Computed values

In-Ga-Zn oxide (amorphous, 4:1:1 metal atomic ratio), O atom (bonded to 4 In; 3.18 Å from the defect) at an O vacancy holding two H (charge +2; as one H on metal and a hydroxyl; the missing O was bonded to 3 In; nearest metals In at 2.1 Å, In at 2.1 Å, In at 2.2 Å, In at 3.0 Å and In at 3.5 Å) / r2SCAN (remark: not checked against measurements; a learned potential made the glass; the structure isn't a minimum in HSE06; without the cell's charged background, about 0.2 eV higher per unit of positive charge; with the core hole its sign may differ) / initial-state oxygen 1s core-electron binding energy minus its mean value in the film without defects 0.26 eV / initial-state O 1s core-level shift (CLS) from the same atom's binding energy in the pristine structure 0.10 eV
a-In-Zn-O (cation ratio In:Zn = 2:1), O atom (bonded to 2 In and 2 Zn; to 1 In and 3 Zn without the defect; 3.99 Å from the defect) at interstitial H (charge +1; as a hydroxyl; nearest metals In at 2.6 Å, In at 2.6 Å, In at 2.9 Å, In at 3.4 Å and In at 3.5 Å) / r2SCAN (remark: not checked against measurements; a learned potential made the glass; without the cell's charged background, about 0.2 eV higher per unit of positive charge; with the core hole its sign may differ) / initial-state oxygen 1s core-electron binding energy minus its mean value in the film without defects -0.26 eV / initial-state O 1s core-level shift (CLS) from the same atom's binding energy in the pristine structure 0.18 eV
amorphous In-Ga-Zn oxide (In:Ga:Zn = 1:2:1), O atom (bonded to 1 In, 2 Ga and 1 Zn; 2.51 Å from the defect) at interstitial H (charge +1; as a hydroxyl; nearest metals Ga at 2.4 Å, Ga at 2.5 Å, Zn at 2.9 Å, In at 3.1 Å and Ga at 3.2 Å) / r2SCAN (remark: not checked against measurements; a learned potential made the glass; without the cell's charged background, about 0.2 eV higher per unit of positive charge; with the core hole its sign may differ) / initial-state oxygen 1s core-electron binding energy minus its mean value in the film without defects 0.50 eV / initial-state O 1s core-level shift (CLS) from the same atom's binding energy in the pristine structure -0.11 eV
a-In-Zn-O (cation ratio In:Zn = 5:1), O atom (neighbours Zn at 2.02 Å (which has 4 O), In at 2.09 Å (6 O), In at 2.21 Å (6 O), In at 2.29 Å (6 O)), no defects, quench #6 / r2SCAN (remark: not checked against measurements; a learned potential made the glass) / initial-state oxygen 1s core-electron binding energy minus its mean value in the film without defects -0.47 eV
amorphous InGaZnO4 of low density (4.75 g/cm³), O atom (bonded to 1 In, 1 Ga and 1 Zn; 3.06 Å from the defect) at an O vacancy (charge 0; the missing O was bonded to 2 In and 1 Ga; nearest metals Ga at 1.4 Å, In at 2.0 Å, In at 2.0 Å, Ga at 3.1 Å and Zn at 3.1 Å) / r2SCAN (remark: not checked against measurements; a learned potential made the glass; with the core hole its sign may differ) / initial-state oxygen 1s core-electron binding energy minus its mean value in the film without defects -0.26 eV / initial-state O 1s core-level shift (CLS) from the same atom's binding energy in the pristine structure -0.44 eV
In-Ga-Zn oxide (amorphous, 1:4:1 metal atomic ratio), O atom (of a hydroxyl; neighbours Ga at 2.08 Å (which has 6 O), In at 2.11 Å (5 O), In at 2.46 Å (5 O); H at 0.969 Å; 0.97 Å from the defect) at interstitial H (charge -1; as a hydroxyl; nearest metals In at 2.4 Å, Ga at 2.5 Å, Ga at 2.7 Å, In at 2.8 Å and In at 2.8 Å) / r2SCAN (remark: not checked against measurements; a learned potential made the glass; metals trap two of the electrons, and in HSE06 such forms are almost never as stable as charge +1; includes a lasting rearrangement of the glass; without the cell's charged background, about 0.2 eV higher per unit of positive charge; with the core hole its sign may differ) / initial-state oxygen 1s core-electron binding energy minus its mean value in the film without defects 0.34 eV / initial-state O 1s core-level shift (CLS) from the same atom's binding energy in the pristine structure 0.47 eV
a-In-Ga-O (cation ratio In:Ga = 1:5), O atom (bonded to 3 Ga; 3.00 Å from the defect) at an O vacancy (charge 0; the missing O was bonded to 1 In and 2 Ga; nearest metals In at 1.8 Å, Ga at 1.8 Å, Ga at 3.0 Å, Ga at 3.1 Å and Ga at 3.5 Å) / r2SCAN (remark: not checked against measurements; a learned potential made the glass; with the core hole its sign may differ) / initial-state oxygen 1s core-electron binding energy minus its mean value in the film without defects 0.03 eV / initial-state O 1s core-level shift (CLS) from the same atom's binding energy in the pristine structure 0.03 eV
In-Ga-Zn oxide (amorphous, 3:2:1 metal atomic ratio), O atom (bonded to 2 In and 1 Ga; 2.77 Å from the defect) at an O vacancy (charge +2; the missing O was bonded to 1 In and 2 Ga; nearest metals Ga at 1.7 Å, In at 2.3 Å, Ga at 2.9 Å, Ga at 3.0 Å and In at 3.5 Å) / r2SCAN (remark: not checked against measurements; a learned potential made the glass; without the cell's charged background, about 0.2 eV higher per unit of positive charge; with the core hole its sign may differ) / initial-state oxygen 1s core-electron binding energy minus its mean value in the film without defects 0.15 eV / initial-state O 1s core-level shift (CLS) from the same atom's binding energy in the pristine structure 0.28 eV
a-Ga-Zn-O (cation ratio Ga:Zn = 5:1), O atom (bonded to 2 Ga and 1 Zn; 2.67 Å from the defect) at interstitial H (charge -1; as a hydroxyl; nearest metals Ga at 2.5 Å, Zn at 2.6 Å, Ga at 2.7 Å, Zn at 2.8 Å and Ga at 3.0 Å) / r2SCAN (remark: not checked against measurements; a learned potential made the glass; metals trap two of the electrons; without the cell's charged background, about 0.2 eV higher per unit of positive charge; with the core hole its sign may differ) / initial-state oxygen 1s core-electron binding energy minus its mean value in the film without defects -0.17 eV / initial-state O 1s core-level shift (CLS) from the same atom's binding energy in the pristine structure -0.21 eV
Ga2O3 (amorphous), O atom (bonded to 3 Ga; to 4 Ga without the defect; 2.82 Å from the defect) at interstitial H (charge +1; as a hydroxyl; nearest metals Ga at 2.3 Å, Ga at 2.4 Å, Ga at 2.7 Å, Ga at 2.7 Å and Ga at 3.0 Å) / r2SCAN (remark: not checked against measurements; a learned potential made the glass; without the cell's charged background, about 0.2 eV higher per unit of positive charge; with the core hole its sign may differ) / initial-state oxygen 1s core-electron binding energy minus its mean value in the film without defects 0.20 eV / initial-state O 1s core-level shift (CLS) from the same atom's binding energy in the pristine structure 0.32 eV
In-Ga-Zn oxide (amorphous, 5:1:3 metal atomic ratio), O atom (bonded to 3 In and 1 Zn; 3.30 Å from the defect) at an O vacancy with one H 3.0 Å away (charge -1; as H on metal; the missing O was bonded to 1 Ga and 2 Zn; the metals nearest to the vacant site are Ga at 1.6 Å, Zn at 1.7 Å, Zn at 2.0 Å, Zn at 3.0 Å and Zn at 3.2 Å) / r2SCAN (remark: not checked against measurements; a learned potential made the glass; it may ionize in a larger cell; metals trap two of the electrons, and in HSE06 such forms are almost never as stable as charge +1; without the cell's charged background, about 0.2 eV higher per unit of positive charge; with the core hole its sign may differ) / initial-state oxygen 1s core-electron binding energy minus its mean value in the film without defects -0.07 eV / initial-state O 1s core-level shift (CLS) from the same atom's binding energy in the pristine structure -0.14 eV
amorphous In-Ga-Zn oxide (In:Ga:Zn = 2:1:3), O atom (bonded to 2 In and 2 Zn; 2.98 Å from the defect) at an O vacancy holding one H (charge +1; as H on metal; the missing O was bonded to 4 In; nearest metals In at 2.1 Å, In at 2.2 Å, In at 2.4 Å, In at 2.7 Å and Zn at 3.0 Å) / r2SCAN (remark: not checked against measurements; a learned potential made the glass; without the cell's charged background, about 0.2 eV higher per unit of positive charge; with the core hole its sign may differ) / initial-state oxygen 1s core-electron binding energy minus its mean value in the film without defects -0.20 eV / initial-state O 1s core-level shift (CLS) from the same atom's binding energy in the pristine structure 0.05 eV
In-Ga-Zn oxide (amorphous, 2:1:1 metal atomic ratio), O atom (bonded to 3 In and 1 Zn; 3.95 Å from the defect) at an O vacancy (charge 0; the missing O was bonded to 3 In and 1 Zn; nearest metals In at 1.8 Å, Zn at 2.1 Å, In at 2.3 Å, In at 2.3 Å and Ga at 3.3 Å) / r2SCAN (remark: not checked against measurements; a learned potential made the glass; with the core hole its sign may differ) / initial-state oxygen 1s core-electron binding energy minus its mean value in the film without defects 0.06 eV / initial-state O 1s core-level shift (CLS) from the same atom's binding energy in the pristine structure 0.19 eV
amorphous In-Ga-Zn oxide (In:Ga:Zn = 10:1:1), O vacancy holding two H (charge +2) / r2SCAN (remark: not checked against measurements; a learned potential made the glass; without the cell's charged background, about 0.2 eV higher per unit of positive charge; with the core hole its sign may differ; some sites include a lasting rearrangement of the glass) / initial-state O 1s binding energy shift (averaged over non-hydroxyl O within 4 Å of the defect, relative to the same atoms in the defect-free structure, mean of 7 sites) 0.14 eV / initial-state O 1s binding energy shift (averaged over non-hydroxyl O within 4 Å of the defect, relative to the same atoms in the defect-free structure, minimum of 7 sites) 0.04 eV / initial-state O 1s BE shift (avg. over non-OH O within 4 Å of the defect vs. same atoms without it, max. of 7 sites) 0.21 eV
a-Ga-Zn-O (cation ratio Ga:Zn = 1:1), O atom (bonded to 1 Ga and 2 Zn; 2.68 Å from the defect) at interstitial H (charge -1; as H on metal; nearest metals Zn at 1.6 Å, Zn at 1.8 Å, Ga at 2.8 Å, Zn at 2.9 Å and Zn at 2.9 Å) / r2SCAN (remark: not checked against measurements; a learned potential made the glass; usually not the lowest form at this charge; without the cell's charged background, about 0.2 eV higher per unit of positive charge; with the core hole its sign may differ) / initial-state oxygen 1s core-electron binding energy minus its mean value in the film without defects -0.32 eV / initial-state O 1s core-level shift (CLS) from the same atom's binding energy in the pristine structure -0.46 eV
a-In-Ga-O (cation ratio In:Ga = 2:1), O atom (bonded to 2 In and 1 Ga; 2.71 Å from the defect) at an O vacancy holding one H (charge -1; as H on metal; the missing O was bonded to 4 In; nearest metals In at 2.1 Å, In at 2.2 Å, In at 2.3 Å, In at 2.4 Å and Ga at 2.7 Å) / r2SCAN (remark: not checked against measurements; a learned potential made the glass; it may ionize in a larger cell; metals trap two of the electrons, and in HSE06 such forms are almost never as stable as charge +1; without the cell's charged background, about 0.2 eV higher per unit of positive charge; with the core hole its sign may differ) / initial-state oxygen 1s core-electron binding energy minus its mean value in the film without defects -0.21 eV / initial-state O 1s core-level shift (CLS) from the same atom's binding energy in the pristine structure 0.10 eV
In-Ga-Zn oxide (amorphous, 1:3:2 metal atomic ratio), O atom (bonded to 1 Ga and 3 Zn; 3.71 Å from the defect) at interstitial H (charge +1; as a hydroxyl; nearest metals Ga at 2.3 Å, Zn at 2.4 Å, Zn at 2.4 Å, Ga at 2.7 Å and Zn at 2.7 Å) / r2SCAN (remark: not checked against measurements; a learned potential made the glass; without the cell's charged background, about 0.2 eV higher per unit of positive charge; with the core hole its sign may differ) / initial-state oxygen 1s core-electron binding energy minus its mean value in the film without defects 0.57 eV / initial-state O 1s core-level shift (CLS) from the same atom's binding energy in the pristine structure 0.16 eV
amorphous In-Zn oxide (In:Zn = 1:1), O atom (bonded to 1 In and 2 Zn; 3.32 Å from the defect) at an O vacancy (charge 0; the missing O was bonded to 1 In and 3 Zn; nearest metals In at 1.5 Å, Zn at 1.9 Å, Zn at 2.2 Å, Zn at 2.9 Å and Zn at 3.3 Å) / r2SCAN (remark: not checked against measurements; a learned potential made the glass; with the core hole its sign may differ) / initial-state oxygen 1s core-electron binding energy minus its mean value in the film without defects -0.47 eV / initial-state O 1s core-level shift (CLS) from the same atom's binding energy in the pristine structure -0.11 eV
In-Ga-Zn oxide (amorphous, 1:1:2 metal atomic ratio), O atom (bonded to 1 In, 1 Ga and 1 Zn; 3.41 Å from the defect) at an O vacancy holding two H (charge +2; as one H on metal and a hydroxyl; the missing O was bonded to 1 Ga and 2 Zn; nearest metals Ga at 1.9 Å, Zn at 2.0 Å, Zn at 2.5 Å, Ga at 3.3 Å and Zn at 3.4 Å) / r2SCAN (remark: not checked against measurements; a learned potential made the glass; without the cell's charged background, about 0.2 eV higher per unit of positive charge; with the core hole its sign may differ) / initial-state oxygen 1s core-electron binding energy minus its mean value in the film without defects 0.39 eV / initial-state O 1s core-level shift (CLS) from the same atom's binding energy in the pristine structure 0.17 eV
amorphous In-Zn oxide (In:Zn = 1:5), O atom (bonded to 4 Zn; 1.57 Å from the defect) at interstitial H (charge +1; as a hydroxyl; nearest metals Zn at 2.2 Å, Zn at 2.3 Å, Zn at 2.4 Å, Zn at 2.5 Å and Zn at 2.6 Å) / r2SCAN (remark: not checked against measurements; a learned potential made the glass; without the cell's charged background, about 0.2 eV higher per unit of positive charge; with the core hole its sign may differ) / initial-state oxygen 1s core-electron binding energy minus its mean value in the film without defects 0.17 eV / initial-state O 1s core-level shift (CLS) from the same atom's binding energy in the pristine structure 0.34 eV
a-In-Zn-O (cation ratio In:Zn = 1:3), O atom (bonded to 2 In and 2 Zn; 3.89 Å from the defect) at an O vacancy holding two H (charge +2; as one H on metal and a hydroxyl; the missing O was bonded to 4 Zn; nearest metals Zn at 1.9 Å, Zn at 1.9 Å, Zn at 2.1 Å, Zn at 3.2 Å and Zn at 3.4 Å) / r2SCAN (remark: not checked against measurements; a learned potential made the glass; without the cell's charged background, about 0.2 eV higher per unit of positive charge; with the core hole its sign may differ) / initial-state oxygen 1s core-electron binding energy minus its mean value in the film without defects 0.14 eV / initial-state O 1s core-level shift (CLS) from the same atom's binding energy in the pristine structure 0.13 eV
a-Ga-Zn-O (cation ratio Ga:Zn = 1:5), O atom (bonded to 1 Ga and 2 Zn; 3.95 Å from the defect) at interstitial H (charge +1; as a hydroxyl; nearest metals Zn at 2.4 Å, Zn at 2.4 Å, Zn at 2.5 Å, Zn at 2.6 Å and Zn at 2.8 Å) / r2SCAN (remark: not checked against measurements; a learned potential made the glass; includes a lasting rearrangement of the glass; without the cell's charged background, about 0.2 eV higher per unit of positive charge; with the core hole its sign may differ) / initial-state oxygen 1s core-electron binding energy minus its mean value in the film without defects -0.47 eV / initial-state O 1s core-level shift (CLS) from the same atom's binding energy in the pristine structure -0.23 eV
In-Ga-Zn oxide (amorphous, 1:3:6 metal atomic ratio), O atom (bonded to 2 In and 2 Zn; 2.70 Å from the defect) at interstitial H (charge -1; as H on metal; nearest metals Zn at 1.6 Å, Zn at 1.8 Å, Ga at 2.5 Å, Zn at 3.1 Å and In at 3.2 Å) / r2SCAN (remark: not checked against measurements; a learned potential made the glass; usually not the lowest form at this charge; without the cell's charged background, about 0.2 eV higher per unit of positive charge; with the core hole its sign may differ) / initial-state oxygen 1s core-electron binding energy minus its mean value in the film without defects -0.58 eV / initial-state O 1s core-level shift (CLS) from the same atom's binding energy in the pristine structure -0.05 eV
In2O3 (amorphous), O atom (bonded to 4 In; 3.40 Å from the defect) at an O vacancy with one H 2.8 Å away (charge -1; as H on metal; the missing O was bonded to 4 In; the metals nearest to the vacant site are In at 1.8 Å, In at 2.1 Å, In at 2.1 Å, In at 2.6 Å and In at 3.7 Å) / r2SCAN (remark: not checked against measurements; a learned potential made the glass; it may ionize in a larger cell; metals trap two of the electrons, and in HSE06 such forms are almost never as stable as charge +1; without the cell's charged background, about 0.2 eV higher per unit of positive charge; with the core hole its sign may differ) / initial-state oxygen 1s core-electron binding energy minus its mean value in the film without defects 0.10 eV / initial-state O 1s core-level shift (CLS) from the same atom's binding energy in the pristine structure 0.06 eV